{"formula": "M-phase (P21/c) Hf₀.₅Zr₀.₅O₂ (1̄11) film with 6 layers of metal ions and vacuum on both sides", "case": "Hf and Zr in alternate planes, bare, doped with 1 Ge for Hf per 44 Å² cell, dopants in the second cation layer", "xc": "r2SCAN on r2SCAN+rVV10 geometries", "remark": "the same calculation in r2SCAN+rVV10 missed its lab check", "segregation energy from the film's middle (negative if favorable) [eV per Ge]": -0.032}
{"formula": "M-phase (P21/c) ZrO₂ (1̄11) film with 6 layers of metal ions and vacuum on both sides", "case": "bare, doped with 1 Ge for Zr per 44 Å² cell, dopants in the second cation layer", "xc": "one-shot HSE06 on r2SCAN+rVV10 orbitals and geometries", "remark": "the same calculation in r2SCAN+rVV10 missed its lab check", "segregation energy from the film's middle (negative if favorable) [eV per Ge]": -0.029}